[r2SCAN meta-GGA] Mn2Sn in No. 62: average Bader volume of Mn = 14.3 Å^3, average Bader volume of Sn = 23.0 Å^3
[r2SCAN meta-GGA] GaMoTi in No. 139: K0 = 163 GPa
[r2SCAN meta-GGA] Eu2GeO5 in No. 15: formation energy relative to the convex hull = 24 meV/atom, cohesive energy (E_coh) = 5.51 eV/atom, crystal density = 6.35 g/cm^3
[HSE06 hybrid DFT] Cs3NiH5 in P4/mbm: calculated bandgap = 3.13 eV